{"compound": "Si(100)-(2×1):H with one H on each dimer atom", "system": "etch step F2(g) → F (on a further Si) + F (on a further Si), with the surface's Si-Si parted (the first reaction of F2 near the Si-Si dimer bond of (*O)2(*SiH)SiH; O inserted in two of its back bonds), 1.18 nm² cell", "method": "r²SCAN+rVV10", "difference in zero-point vibrational energy between the product and the separated reactants [eV]": 0.06}
{"compound": "otherwise H-covered Si(001)-2×1, with its top two layers of Ge", "system": "reaction Cl* + H* → HCl(g) (recombinative desorption) with one atom from each of two neighbouring top atoms that aren't dimerised (GeH-Cl and GeH-H), 2.36 nm² cell", "method": "r²SCAN+rVV10", "ΔZPE of reaction (to separated products) [eV]": -0.06}